Simulation summary

crystal & case & method & remark & result \\
\hline
α-cristobalite SiO2(101) with 4.9 single silanols per nm² & reaction Hf-O-H* + GaMe3 → Hf-O-GaMe2* + CH4 (next cycle's ligand exchange; following O-H* + HfCl4 → O-HfCl3* + HCl and then O-HfCl3* + H2O → O-HfCl2(OH)* + HCl and then O-HfCl2(OH)* + H2O → O-HfCl(OH)2* + HCl and then O-HfCl(OH)2* + H2O → O-Hf(OH)3* + HCl; the grafted Hf is bonded to one O and one OH of the surface), 1.63 nm² cell & transition-state theory on r2SCAN+rVV10 & this method missed its lab check on barriers & log10(rate/s⁻¹) per free site from the gas at 1 Torr, 100 °C 1.6; log10(rate/s⁻¹) per free site from the gas at 1 Torr, 200 °C 1.1; log10(rate/s⁻¹) per free site from the gas at 1 Torr, 300 °C 0.8; log10(rate/s⁻¹) per free site from the gas at 1 Torr, 400 °C 0.6; log₁₀ of the first-order rate constant for reaction from the adsorbed state, in s⁻¹, at 100 °C 3.2; log₁₀ of the first-order rate constant for reaction from the adsorbed state, in s⁻¹, at 200 °C 5.0 \\
Si(111), with one H on each top Si atom & reaction Si-H* + InMe3 → Si-InMe2* + CH4 (ligand exchange on a hydrogen-ended surface), 1.15 nm² cell & transition-state theory on rev-vdW-DF2//r2SCAN+rVV10 & not checked against measurements & log10(r/s⁻¹) per free site from the gas at 1 Torr and 100 °C -8.5; log10(r/s⁻¹) per free site from the gas at 1 Torr and 200 °C -6.6; log10(r/s⁻¹) per free site from the gas at 1 Torr and 300 °C -5.4; log10(r/s⁻¹) per free site from the gas at 1 Torr and 400 °C -4.5; log10 of the first-order rate constant in s⁻¹ for barrier crossing from the adsorbed state at 100 °C -2.4; log10 of the first-order rate constant in s⁻¹ for barrier crossing from the adsorbed state at 200 °C 0.5 \\